First-principles data

crystal  space group  system  theory  nearest-neighbour Au–P distance, charge state -2 [Å]  Δr(Au) from the lattice site, q = -2 [Å]
ordered Ga0.75Al0.25P  P-43m  Au_{Al}, chemically ordered alloy  DD-RSH-CAM  2.41  0.01